| Formula | Case | Theory | Remark | Result |
|---|---|---|---|---|
| amorphous Ga-Zn oxide (Ga:Zn = 1:1) | O atom (bonded to 1 Ga and 3 Zn; 3.61 Å from the defect) at an O vacancy holding one H (charge +1; as H on metal; the missing O was bonded to 1 Ga and 3 Zn; nearest metals Zn at 2.0 Å, Zn at 2.0 Å, Ga at 2.1 Å, Zn at 2.1 Å and Ga at 3.2 Å) | HSE06 on r²SCAN geometries | such values missed their lab check; a learned potential made the glass; the sign means little, as η is near 1 | NQCC C_Q for ¹⁷O -2.94 MHz |
| amorphous phase of In-Ga-Zn-O with 2:1:1 cation stoichiometry | O atom (bonded to 4 In at 2.07 to 2.33 Å), undefected host, quenched structure no. 8 | r2SCAN meta-GGA | such values missed their lab check; a learned potential made the glass; the sign means little, as η is near 1 | NQCC C_Q for ¹⁷O -1.20 MHz; EFG tensor asymmetry 0.95 |